First-principles data

According to SevenNet-l3i5 (machine-learned potential), SrCaLu4O8 (No. 38) has a Hill shear modulus of 61.33 GPa, a Young's modulus E in the Hill approximation of 158.2 GPa, a Poisson's ratio (Voigt–Reuss–Hill average) of 0.290, a polycrystalline longitudinal sound velocity of 5.033 km/s, a vt (polycrystal) of 2.739 km/s and a ΘD (elastic) of 378.7 K. At the MACE-MPA-0 (machine-learned potential) level, Ag5Au3 (No. 10) shows a Hill shear modulus of 25.64 GPa, a Young's modulus E in the Hill approximation of 70.66 GPa, a Poisson's ratio (Voigt–Reuss–Hill average) of 0.378, a polycrystalline longitudinal sound velocity of 3.163 km/s, a vt (polycrystal) of 1.401 km/s and a ΘD (elastic) of 179.8 K. According to PET-MAD-S 1.6 (machine-learned potential), Zn3N2 (No. 69) has a Hill shear modulus of 45.81 GPa, a Young's modulus E in the Hill approximation of 124.2 GPa and a Poisson's ratio (Voigt–Reuss–Hill average) of 0.355. At the EAM (force field) level, Ta6WMo (I4/mmm) shows a Hill shear modulus of 78.38 GPa, a Young's modulus E in the Hill approximation of 209.0 GPa, an elastic tensor component C11 of 324.3 GPa, an elastic tensor component C12 of 130.0 GPa, an elastic tensor component C13 of 170.6 GPa and an elastic tensor component C33 of 287.2 GPa. According to PBEsol, Sc2PdSi2 (No. 12) has a Hill shear modulus of 65.62 GPa, a Young's modulus E in the Hill approximation of 167.5 GPa, a Poisson's ratio (Voigt–Reuss–Hill average) of 0.276, a polycrystalline longitudinal sound velocity of 6.538 km/s, a vt (polycrystal) of 3.635 km/s and a ΘD (elastic) of 469.8 K. According to PET-OMat-S (machine-learned potential), Ba2SnTe3 (No. 164) has a Hill shear modulus of 17.19 GPa, a Young's modulus E in the Hill approximation of 43.57 GPa, an elastic tensor component C11 of 51.33 GPa, an elastic tensor component C12 of 15.89 GPa, an elastic tensor component C13 of 24.67 GPa and an elastic tensor component C33 of 48.38 GPa. At the PET-OMat-S (machine-learned potential) level, TiNi2Zn (No. 123) shows a Hill shear modulus of 41.91 GPa, a Young's modulus E in the Hill approximation of 115.0 GPa, an elastic tensor component C11 of 171.8 GPa, an elastic tensor component C12 of 147.4 GPa, an elastic tensor component C13 of 135.7 GPa and an elastic tensor component C33 of 167.7 GPa. At the BEEF-vdW level, KYZnCl6 (No. 149) shows a Hill shear modulus of 7.57 GPa, a Young's modulus E in the Hill approximation of 20.12 GPa, an elastic tensor component C11 of 39.87 GPa, an elastic tensor component C12 of 21.10 GPa and an elastic tensor component C13 of 12.58 GPa. At the PET-OMat-S (machine-learned potential) level, MnSnPb (Ima2) shows a Hill shear modulus of 37.10 GPa, a Young's modulus E in the Hill approximation of 93.49 GPa, a Poisson's ratio (Voigt–Reuss–Hill average) of 0.260, a polycrystalline longitudinal sound velocity of 3.417 km/s, a vt (polycrystal) of 1.946 km/s and a ΘD (elastic) of 231.5 K. According to PET-OMAD-S (machine-learned potential), Mg3SeTe2 (No. 164) has a Hill shear modulus of 32.22 GPa, a Young's modulus E in the Hill approximation of 80.36 GPa, a Poisson's ratio (Voigt–Reuss–Hill average) of 0.247, a polycrystalline longitudinal sound velocity of 4.505 km/s, a vt (polycrystal) of 2.611 km/s and a ΘD (elastic) of 299.8 K. According to MACE-MPA-0 (machine-learned potential), Rb2Li2ZrS4 (C2) has a Hill shear modulus of 7.17 GPa, a Young's modulus E in the Hill approximation of 18.50 GPa, a highest Γ-point phonon frequency of the simulation cell of 428.0 1/cm, an energy relative to the C222 ordering with 100% unlike pairs of 90.73 meV per atom, a Poisson's ratio (Voigt–Reuss–Hill average) of 0.290 and a polycrystalline longitudinal sound velocity of 3.033 km/s. According to PET-OMat-S (machine-learned potential), Sn7S2Se2Te3 (C2/m) has a Hill shear modulus of 20.20 GPa, a Young's modulus E in the Hill approximation of 51.80 GPa, a Poisson's ratio (Voigt–Reuss–Hill average) of 0.282, a polycrystalline longitudinal sound velocity of 3.372 km/s, a vt (polycrystal) of 1.858 km/s and a ΘD (elastic) of 200.4 K. At the PET-OMat-S (machine-learned potential) level, Pb2TiTaO6 (No. 123) shows a Hill shear modulus of 75.95 GPa, a Young's modulus E in the Hill approximation of 198.6 GPa, a Poisson's ratio (Voigt–Reuss–Hill average) of 0.307, a polycrystalline longitudinal sound velocity of 5.419 km/s, a vt (polycrystal) of 2.858 km/s and a ΘD (elastic) of 402.5 K. According to SevenNet-0 (machine-learned potential), Hf4BP3 (No. 221) has a Hill shear modulus of 49.03 GPa, a Young's modulus E in the Hill approximation of 131.1 GPa, an elastic tensor component C11 of 266.7 GPa, an elastic tensor component C12 of 67.70 GPa, an elastic tensor component C44 of 29.22 GPa and a Poisson's ratio (Voigt–Reuss–Hill average) of 0.337. At the MACE-MPA-0 (machine-learned potential) level, Sc4PdCo3 (No. 166) shows a Hill shear modulus of 50.63 GPa, a Young's modulus E in the Hill approximation of 132.9 GPa, an elastic tensor component C11 of 181.1 GPa, an elastic tensor component C12 of 82.88 GPa, an elastic tensor component C13 of 89.56 GPa and an elastic tensor component C33 of 179.0 GPa. According to EAM (force field), Ta5Ni (No. 123) has a Hill shear modulus of 58.30 GPa, a Young's modulus E in the Hill approximation of 156.8 GPa, an elastic tensor component C11 of 210.2 GPa, an elastic tensor component C12 of 148.2 GPa, an elastic tensor component C13 of 141.9 GPa and an elastic tensor component C33 of 232.1 GPa.